{"compound": "strontium magnesium telluride (SrMgTe₂)", "space_group": "R-3m", "method": "r2SCAN+rVV10", "m* of holes parallel to the (001) plane [m_0]": 0.93, "c-axis hole effective mass [m_0]": 0.23}
{"compound": "barium rhenium oxide (BaReO₄)", "space_group": "I4₁/a", "method": "HSE", "magnitude of the largest Re magnetic moment within atomic spheres [μ_B]": 0.33}
{"compound": "LiAgSn2Br6", "space_group": "R3", "method": "r2SCAN with spin–orbit coupling", "valence-band spin-splitting energy [meV]": 65, "VB spin-splitting coefficient α [eV Å]": 0.41, "spin-orbit-induced spin splitting in the conduction band [meV]": 110, "spin-splitting strength α in the conduction band [eV Å]": 0.58}
{"compound": "intermetallic MgZn₆Ga", "space_group": "Pmm2", "method": "r²SCAN", "atomic volume [Å^3/atom]": 16.0}
{"compound": "C₆H₁₆Br₄CuN₂", "space_group": "P-1", "method": "r2SCAN+rVV10", "mean Bader atomic volume of nitrogen [Å³]": 10.0, "mean Bader atomic volume of hydrogen [Å³]": 5.5, "mean Bader atomic volume of copper [Å³]": 13.7, "mean Bader atomic volume of carbon [Å³]": 8.3, "mean Bader atomic volume of bromine [Å³]": 38.3}
{"compound": "Ni3RhGa4", "space_group": "R3", "method": "r²SCAN", "electric field gradient (EFG) V_zz at nickel nuclei [×10²¹ V/m²]": 1.83, "electric field gradient asymmetry η at the nickel nucleus": 0.19, "size of the Ni NMR quadrupolar coupling C_Q [MHz]": 7.15, "highest nuclear quadrupole resonance frequency of nickel [MHz]": 3.60, "electric field gradient (EFG) V_zz at rhodium nuclei [×10²¹ V/m²]": 1.52, "electric field gradient asymmetry η at the rhodium nucleus": 0.00}
{"compound": "ordered La₄Sb₁.₅P₁.₅", "space_group": "C2", "method": "r2SCAN+rVV10", "electron occupation of the 5d subshell per lanthanum atom": 2.2, "electron occupation of the 4f subshell per lanthanum atom": 0.2, "DOS-weighted average of E − E_F over occupied La 4f states [eV]": -1.78, "electron occupation of the 5s subshell per antimony atom": 1.4, "DOS-weighted average of E − E_F over occupied Sb 5s states [eV]": -9.24, "electron occupation of the 5p subshell per antimony atom": 3.6}
{"compound": "C₁₂H₁₀N₂O", "space_group": "Pc", "method": "r2SCAN+rVV10", "bulk modulus K [GPa]": 12}
{"compound": "intermetallic Ca₂FeRhSn₄", "space_group": "Amm2", "method": "r²SCAN", "E_f [eV atom⁻¹]": -0.45}
{"compound": "copper indium aluminum sulfide (Cu₂InAlS₄)", "space_group": "I-4", "method": "r²SCAN", "shear modulus G [GPa]": 31.6, "Young's modulus (Y) [GPa]": 83.8, "ν": 0.33, "crystallographic density D_x [g/cm^3]": 4.18, "modulus of hydrostatic compression [GPa]": 80.2, "universal anisotropic index": 0.85}
{"compound": "intermetallic Ti₃Nb₄V₂", "space_group": "P-1", "method": "r²SCAN", "mean Bader atomic volume of titanium [Å³]": 13.3, "mean Bader atomic volume of niobium [Å³]": 20.2, "mean Bader atomic volume of vanadium [Å³]": 16.1}
{"compound": "SrAu10Bi", "space_group": "Pmmm", "method": "r²SCAN", "intensity reflection coefficient at 450 nm [%]": 46, "intensity reflection coefficient at 550 nm [%]": 57, "intensity reflection coefficient at 633 nm [%]": 64, "intensity reflection coefficient at 650 nm [%]": 65}
{"compound": "yttrium rhodium iridium phosphide (Y₂Rh₃IrP₄)", "space_group": "P-4m2", "method": "r²SCAN", "calculated SOC-corrected band gap [eV]": 0.00}
{"compound": "LaCo₂CmO₆", "space_group": "Pmc2₁", "method": "r2SCAN+U", "atomic volume [Å^3/atom]": 11.0}
{"compound": "intermetallic La₆CoNiAg₂", "space_group": "R-3", "method": "r²SCAN", "crystallographic density D_x [g/cm^3]": 6.52}
{"compound": "Ti5S2", "space_group": "C2/c", "method": "r²SCAN", "Bader partial charge averaged over Ti sites [e]": 0.75, "Bader partial charge averaged over S sites [e]": -1.88}
{"compound": "Co8Al", "space_group": "I4/mmm", "method": "r²SCAN", "minimum Co–Co interatomic distance [angstrom]": 2.42, "nearest-neighbour bond length d(Co–Al) [angstrom]": 2.54}
{"compound": "Sr2PtIn", "space_group": "Amm2", "method": "r²SCAN", "electric field gradient (EFG) V_zz at indium nuclei [×10²¹ V/m²]": 9.38, "electric field gradient asymmetry η at the indium nucleus": 0.20, "size of the In NMR quadrupolar coupling C_Q [MHz]": 175, "highest nuclear quadrupole resonance frequency of indium [MHz]": 29.1}
{"compound": "Ac₂GeI₂", "space_group": "R-3m", "method": "r2SCAN+rVV10", "electron effective mass m_n* (density of states) [m_0]": 2.5, "N_C (300 K) [per cm³]": 9.7e+19, "energy separation between the two lowest conduction bands [eV]": 1.89, "effective mass of holes [m_0]": 0.93, "hole density-of-states effective mass [m_0]": 4.6, "effective valence band density of states (300 K) [per cm³]": 2.4e+20}
{"compound": "GdSbO4", "space_group": "P21/c", "method": "r²SCAN", "nearest-neighbour bond length d(Sb–O) [angstrom]": 1.94, "nearest-neighbour bond length d(Gd–O) [angstrom]": 2.25}
{"compound": "intermetallic LaY₂Al", "space_group": "Immm", "method": "r²SCAN", "Im ε_inter at ħω = 3 eV": 12, "Im ε_inter at ħω = 5 eV": 4.2}
{"compound": "nickel iridium palladium silicide (Ni₂IrPdSi₂)", "space_group": "P4mm", "method": "r²SCAN", "Im ε_inter at ħω = 3 eV": 15, "Im ε_inter at ħω = 5 eV": 10}
{"compound": "CsFeTiSe3", "space_group": "P21/m", "method": "HSE", "calculated band-gap energy [eV]": 0.96}
{"compound": "yttrium tantalum iridium antimonide (YTaIr₂Sb₂)", "space_group": "Pmn2₁", "method": "r2SCAN shifted to the HSE06 gap", "static refractive index n(0)": 3.81, "high-frequency dielectric constant ε_∞": 14.5, "refractive index at 589 nm": 4.89, "long-wavelength Δn": 0.059, "optical anisotropy Δn (589 nm)": 0.196, "direct absorption onset at α = 1 μm⁻¹ [eV]": 1.94}
{"compound": "intermetallic TiFePt₁₄", "space_group": "P4/mmm", "method": "r²SCAN", "nearest-neighbour bond length d(Fe–Pt) [angstrom]": 2.73, "minimum Pt–Pt interatomic distance [angstrom]": 2.73, "nearest-neighbour bond length d(Ti–Pt) [angstrom]": 2.73}
{"compound": "intermetallic Zr₅Cu₄Zn", "space_group": "P4/mmm", "method": "r²SCAN", "11 component of the elastic stiffness tensor in Voigt notation [GPa]": 157, "12 component of the elastic stiffness tensor in Voigt notation [GPa]": 104, "13 component of the elastic stiffness tensor in Voigt notation [GPa]": 102, "33 component of the elastic stiffness tensor in Voigt notation [GPa]": 154, "44 component of the elastic stiffness tensor in Voigt notation [GPa]": 48.5, "66 component of the elastic stiffness tensor in Voigt notation [GPa]": 49.4}
{"compound": "intermetallic Fe₃Ni₂", "space_group": "P4/mmm", "method": "r²SCAN", "atomic volume [Å^3/atom]": 11.3}
{"compound": "cesium scandium titanium selenide (Cs₂Sc₂TiSe₆)", "space_group": "C2/m", "method": "r2SCAN+rVV10", "electron effective mass m* [m_0]": 1.50}
{"compound": "intermetallic Y₂Au₂Al", "space_group": "P4/mbm", "method": "r²SCAN", "unscreened Drude plasma frequency ħω_p [eV]": 4.44, "smallest principal value of unscreened ħω_p [eV]": 3.82, "ħω of the lowest plasmon [eV]": 11.16, "LSPR quality factor −ε′/ε″ (λ = 633 nm)": 0.81, "total solar absorptance of an opaque surface [%]": 37, "VLT (10 nm film) [%]": 36}
{"compound": "La₂OSe₂", "space_group": "Pnma", "method": "HSE", "calculated band-gap energy [eV]": 2.56}
{"compound": "RbMnSbTe₃", "space_group": "P2₁/m", "method": "r2SCAN+rVV10 shifted to the HSE06 gap", "static refractive index n(0)": 3.07, "high-frequency dielectric constant ε_∞": 9.43, "refractive index at 589 nm": 4.25, "long-wavelength Δn": 0.512, "optical anisotropy Δn (589 nm)": 1.699, "direct absorption onset at α = 1 μm⁻¹ [eV]": 1.88}
{"compound": "cesium molybdenum telluride (CsMo₃Te₃)", "space_group": "P6₃/m", "method": "r2SCAN+rVV10", "absorption cross section per unit volume of a small sphere in water from 400 to 700 nm [μm²/μm³]": 6.8, "absorption cross section per unit volume of a small sphere in water from 700 to 1350 nm [μm²/μm³]": 1.5}